IrSnAgS<sub>3</sub> (space group Cmcm); r2SCAN; volume 21.1 Å³/atom
NiCa<sub>3</sub>Ba (space group Pm-3m); r2SCAN; volume 37.4 Å³/atom
Sr4RhAg (space group C2/c); r2SCAN; volume 35.4 Å³/atom
beta-FeTiH (space group Pmma); r2SCAN; volume 9.8 Å³/atom
SnAl<sub>2</sub>Ga<sub>2</sub> (space group P4/mbm); r2SCAN; volume 19.1 Å³/atom
Cu<sub>2</sub>Co<sub>7</sub>Zr<sub>3</sub> (space group R-3m); r2SCAN; volume 13.5 Å³/atom
In<sub>4</sub>Rh<sub>2</sub>Ru (space group I4/mmm); r2SCAN; volume 18.4 Å³/atom
NaK<sub>4</sub>H<sub>5</sub> (space group R-3m); r2SCAN; volume 20.8 Å³/atom
In3UCl7 (space group Cm); r²SCAN+U; volume 32.1 Å³/atom
InMnCsCl<sub>6</sub> (space group P312); r²SCAN+U+rVV10; volume 32.0 Å³/atom
Al<sub>2</sub>AuBa (space group R-3m); r2SCAN; volume 26.1 Å³/atom
C<sub>10</sub>H<sub>8</sub>N<sub>8</sub>Pt (space group C2/c); r²SCAN+rVV10; volume 10.6 Å³/atom
K3MnPu2Se6 (space group C2/m); r²SCAN+rVV10; volume 28.2 Å³/atom
CeLaLi<sub>2</sub>O<sub>2</sub>Se<sub>2</sub> (space group P4mm); r2SCAN; volume 18.8 Å³/atom
Ca2Rh12Ge7 (space group P-6); r2SCAN; volume 15.6 Å³/atom
In<sub>2</sub>AuLa (space group Cmcm); r2SCAN; volume 24.7 Å³/atom